Within rVV10, Y substituting for Sn in 4H-SnS2 in P63mc (1 in 8) is found to have an energy of substitution of -2.71 eV.
Ga incorporated on the Mg sublattice (Ga$_\text{Mg}$) in Mg$_2$C in Fm$\bar{3}$m (1-in-16 replacement) was studied in hybrid DFT (HSE06), where its calculated largest gap near E$_F$ equals 1.298 eV and its calculated HOMO-LUMO gap equals 0.000 eV.
the (110) LaSO surface in Cmce (film thickness 8.0 Å) was studied in DFT-PBEsol, where its γ$_{surf}$ equals 0.97 J m⁻².
Within hybrid DFT (HSE06), AuCu3Al2 in I41/amd (remark: doubtful: it includes the strain energy of another functional's geometry) is found to have a formation energy from the elements of -0.25 eV per atom.
the (100) VMoN surface in P4/nmm (film thickness 7.2 Å) was studied in vdW-DF2, where its near-Fermi-level density of states (DOS, window half-width ≈ 0.2 eV) equals 0.791 states/eV per atom, its spin polarisation near the Fermi level equals 1.91 % and its maximum site-projected spin moment equals 0.689 μ_B.
Within HSE06+D3(BJ), a freestanding sheet of NbMo$_2$Se$_6$ in Cm (1 ML) (remark: doubtful: it includes the strain energy of another functional's geometry) is found to have a formation energy from the elements of -0.63 eV per atom.
Within DFT (r2SCAN), the (001) PuAs surface in Fm$\bar{3}$m (film thickness 11.5 Å) is found to have a near-Fermi-level density of states (DOS, window half-width ≈ 0.2 eV) of 1.061 states/eV per atom, a spin polarisation near the Fermi level of 98.00 % and a maximum site-projected spin moment of 5.012 μ_B.
Within DFT-PBEsol, Mn3VCr3Ru in Pmmm (remark: doubtful) is found to have a formation energy from the elements of 0.03 eV per atom.
Within hybrid DFT (HSE06), Mo substituting for Ta in Ti5Ta in P-62m (1 in 6) is found to have an energy of substitution of 0.41 eV.
Within WC, RuAl$_6$Si$_2$ in P$\bar{6}$2m is found to have a calculated E$_g$ of 0.00 eV.
Within DD-r2SCANH, Pb$_4$SeTe$_3$ in Pm is found to have a calculated largest gap near E$_F$ of 0.729 eV and a calculated HOMO-LUMO gap of 0.729 eV.
Within DFT-PBEsol, the neutral O vacancy (V$_\text{O}$) in Ba$_3$SeO$_6$ in R$\bar{3}$ (30-atom cell, chemical potentials of the pure elements) is found to have a ΔE$_f$ of 2.82 eV.
Yb$_2$CdS$_4$ in I4$_1$/amd was studied in DFT (r2SCAN), where its lattice parameter along the a axis equals 7.866 Å and its c-axis length equals 11.11 Å.
Within vdW-DF2, Sn incorporated on the Ta sublattice (Sn$_\text{Ta}$) in GdTaO$_4$ in P2/c (1-in-4 replacement) is found to have a net μ$_{spin}$ per cell of 27 μ_B and a maximum site-projected spin moment of 6.744 μ_B.
Within MACE-MPA-0 (machine-learned potential), PbGeO3 in Pm-3m is found to have a Voigt–Reuss–Hill shear modulus of 87.45 GPa, a Young's modulus E in the Hill approximation of 224.3 GPa, an elastic constant C$_{11}$ of 240.4 GPa, an elastic constant C$_{12}$ of 137.9 GPa, an elastic constant C$_{44}$ of 125.0 GPa and a Poisson's ratio from the Hill-averaged bulk and shear moduli of 0.283.
the (110) RuWO$_5$ surface in Pmma (film thickness 4.0 Å) was studied in DFT (LDA) (remark: doubtful), where its workfunction equals 5.50 eV.